DFT results

Within rev-vdW-DF2, Mo(N(CH3)2)3 adsorbed on Mo/N-terminated β-Mo2N(001) is found to have a shortest bond from adsorbate Mo to surface Mo of 2.32 Å, a shortest bond from adsorbate N to surface Mo of 2.19 Å, a longest Mo-N bond length within the adsorbate of 2.15 Å and a longest C-N bond length within the adsorbate of 1.48 Å. MoF2 adsorbed on Mo(110) precovered with 6.2 I per nm² (1.12 nm² cell) was studied in rev-vdW-DF2, where its shortest bond from adsorbate Mo to surface Mo equals 2.57 Å, its shortest bond from adsorbate F to surface Mo equals 2.11 Å and its longest Mo-F bond length within the adsorbate equals 2.09 Å.